Computed values

| Formula | Space group | Functional | Bulk modulus [GPa] |
|---|---|---|---|
| K₃Sr₅Ge₄Ta₄O₂₄ | P-6m2 | r²SCAN | 176 |